monoclinic HfO2 in P21/c, Os on Hf's site, net spin 0 μB at charge -2 and 1 μB at charge -3 by DD-r2SCAN (remark: a lower electronic state was found; one charge is never the lowest (negative U); from an extrapolated curve; such values missed their lab check) -> Franck–Condon relaxation energy in charge state -3 after a vertical transition from charge state -2 2.99 eV
diamond cubic silicon, interstitial Hf atom, overall spin moment 3 μB when the defect charge is +1, 2 μB when it is 0 by DD-r2SCAN (remark: the spin is unsure; such values missed their lab check) -> Franck–Condon relaxation energy in charge state +1 after a vertical transition from charge state 0 0.06 eV, electron–phonon coupling strength (Huang–Rhys factor) in charge state +1, from the geometry of charge state 0 2.0, effective phonon energy ħΩ in charge state +1, along the +1/0 configuration coordinate 28 meV, Franck–Condon relaxation energy in charge state 0 after a vertical transition from charge state +1 0.05 eV, electron–phonon coupling strength (Huang–Rhys factor) in charge state 0, from the geometry of charge state +1 1.9, effective phonon energy ħΩ in charge state 0, along the +1/0 configuration coordinate 28 meV
hexagonal gallium nitride, defect pair of a Ga vacancy and N-site As, overall spin moment 1 μB when the defect charge is -2, 0 μB when it is -3 by DFT (r2SCAN) (remark: one charge would lose its carrier to a band; such values missed their lab check) -> Franck–Condon relaxation energy in charge state -2 after a vertical transition from charge state -3 0.42 eV, electron–phonon coupling strength (Huang–Rhys factor) in charge state -2, from the geometry of charge state -3 11, effective phonon energy ħΩ in charge state -2, along the -2/-3 configuration coordinate 31 meV, Franck–Condon relaxation energy in charge state -3 after a vertical transition from charge state -2 0.43 eV, electron–phonon coupling strength (Huang–Rhys factor) in charge state -3, from the geometry of charge state -2 11, effective phonon energy ħΩ in charge state -3, along the -2/-3 configuration coordinate 30 meV
beta-silicon nitride in P63/m, interstitial Pt atom, overall spin moment 0 μB when the defect charge is 0, 1 μB when it is -1 by DD-r2SCAN (remark: one charge is never the lowest (negative U); such values missed their lab check) -> Franck–Condon relaxation energy in charge state 0 after a vertical transition from charge state -1 1.07 eV, electron–phonon coupling strength (Huang–Rhys factor) in charge state 0, from the geometry of charge state -1 19, effective phonon energy ħΩ in charge state 0, along the 0/-1 configuration coordinate 51 meV, Franck–Condon relaxation energy in charge state -1 after a vertical transition from charge state 0 1.11 eV, electron–phonon coupling strength (Huang–Rhys factor) in charge state -1, from the geometry of charge state 0 19, effective phonon energy ħΩ in charge state -1, along the 0/-1 configuration coordinate 51 meV
alpha-quartz SiO2 in P3221, Mg on Si's site, net spin 0 μB at charge 0 and 1 μB at charge -1 by DD-r2SCAN (remark: it has rearranged away from the named sites; a lower electronic state was found; such values missed their lab check) -> Franck–Condon relaxation energy in charge state 0 after a vertical transition from charge state -1 3.51 eV, Franck–Condon relaxation energy in charge state -1 after a vertical transition from charge state 0 6.43 eV
4H-SiC in P63mc, In on Si's site, on the hexagonal site of Si, net spin 1 μB at charge 0 and 0 μB at charge -1 by DD-r2SCAN (remark: such values missed their lab check) -> Franck–Condon relaxation energy in charge state 0 after a vertical transition from charge state -1 0.26 eV, electron–phonon coupling strength (Huang–Rhys factor) in charge state 0, from the geometry of charge state -1 3.9, effective phonon energy ħΩ in charge state 0, along the 0/-1 configuration coordinate 53 meV, Franck–Condon relaxation energy in charge state -1 after a vertical transition from charge state 0 0.33 eV, electron–phonon coupling strength (Huang–Rhys factor) in charge state -1, from the geometry of charge state 0 4.6, effective phonon energy ħΩ in charge state -1, along the 0/-1 configuration coordinate 62 meV